Simulation summary

InGaZnO₄ quenched into the amorphous state at 3 K ps⁻¹, O atom (bonded to 3 In and 1 Ga; 3.29 Å from the defect) at interstitial H (charge +1; as a hydroxyl; nearest metals Zn at 2.4 Å, Zn at 2.5 Å, In at 2.7 Å, Ga at 2.7 Å and Zn at 2.8 Å) / DFT-r2SCAN (remark: not checked against measurements; a learned potential made the glass; includes a lasting rearrangement of the glass; without the cell's charged background, about 0.2 eV higher per unit of positive charge; with the core hole its sign may differ) / O 1s BE shift (initial state only) vs. mean O BE of the defect-free film: 0.03 eV / initial-state ΔBE(O 1s) vs. the same atom without the defect: -0.04 eV